Simulation summary

A (10-10) slab of SnMn3 (about 9 Å thick, with platinum in place of the outermost tin) was studied in DFT-PBEsol (remark: doubtful), where its E_vac − EF equals 4.95 eV. Within DFT-PBEsol, TaMo2CN2 in P-6m2 is found to have a bulk modulus of 372 GPa. Li substituting for Si in Hf3Si2 in P4/mbm (1 in 12) was studied in DFT-PBEsol, where its substitution energy equals 3.14 eV. Within DFT-r2SCAN, V_Sc^0 (8-fold site) in AuPt2Sc3 in P4/mmm, tetragonal (24-site supercell) is found to have an electronic DOS in a window of about ±0.4 eV centered on the Fermi energy of 0.552 states/eV per atom. KNaSr2Br6 in R3 was studied in DFT (LDA), where its ΔHf equals -2.19 eV/atom. Within DFT (LDA), the (110) surface of CrRuIrGa in F-43m (4.2 Å film) (remark: not the ground state; doubtful) is found to have an electronic DOS in a window of about ±0.2 eV centered on the Fermi energy of 1.032 states/eV per atom. Within DFT-PBEsol, S_O in BiCa2SbO6 in R-3, rhombohedral (doped with 16.7% sulfur) (remark: doubtful) is found to have a c lattice constant of 14.30 Å. ordered MgGa0.5Al0.5InO4 in Cm, monoclinic was studied in HSE06+BSE, where its reflectivity R(λ = 589 nm) equals 10.57 % and its real part of the complex refractive index at 589 nm equals 1.963.